Calculated properties

## O vacancy near the Al2O3/Ga-terminated GaAs(001) interface, 4.7 Å into the amorphous Al2O3 from interface 2, the lower cation-terminated (001) face of GaAs against Al2O3, at a site bonded to 4 Al
HISS results
remark: one site in one model; includes a wider rearrangement of the stack; not converged with the cell's size; a lower structure may be missing; the same calculation in HSE06 missed its lab check
defect transition level (+2/0) above EV of GaAs: 1.59 eV